First-principles data

According to PBE, LiSc$_{4}$Sn$_{3}$ (No. 188) has a V/N of 23.0 Å3/atom.
At the r2SCAN level, KMo$_{2}$OF$_{5}$ (No. 23) shows a largest altermagnetic band splitting of 0.00 eV, a mean altermagnetic band splitting of 0.001 eV and an energy by which the lowest altermagnetic ordering is favored over its best non-AM competitor of 31.1 meV per magnetic atom.
According to r2SCAN+rVV10, MgMnTe$_{2}$ (No. 33) has a magnetic moment of 0.00 Bohr magnetons per atom.
According to r2SCAN+rVV10, CsNa2Bi (Pmmn) has a theoretical minimum vertical gap between the valence and conduction bands of 0.43 eV.
At the PBE level, rhombohedral perovskite LaGaO$_{3}$ shows a crystal density of 7.01 g/cm3, an E$_{hull}$ (compound itself excluded from the hull) of 38 meV atom⁻¹ and a cohesive energy of 5.89 eV per atom. In the lab, LaGaO3 (perovskite, Pnma) shows a density of 7.208 g/cm³ (from unit-cell volume).
According to r2SCAN+rVV10, CsHg$_{2}$Br$_{5}$ (No. 11) has a B$_{0}$ of 16 GPa.
According to GW (G₀W₀@HSE06), ScAl$_{4}$CON$_{3}$ (No. 160) (start: HSE06) has a theoretical electronic band gap of 2.83 eV.
According to r2SCAN+U, K$_{2}$Mn$_{3}$F$_{12}$ (No. 166) (remark: the magnetic order is undecided) has a maximum on-site magnetic moment of 4.10 μB, a saturation magnetization of 0.53 T and a magnetic energy difference ΔE = E$_{other}$ − E$_{FM}$ (lowest-energy other order) of 0.0 meV per magnetic atom.
According to HSEsol, Na2CuSb (Cmcm) has a V/N of 24.1 Å3/atom.
According to r2SCAN+U+rVV10, RbNiWCl$_{6}$ (No. 51) has a V/N of 27.7 Å3/atom.
At the r2SCAN+U level, MnO(OH)$_{2}$ (No. 9) shows a formation energy from the elements of -1.39 eV per atom.
According to r2SCAN, Li$_{3}$BiF$_{6}$ (No. 31) has a formation energy from the elements of -2.91 eV per atom.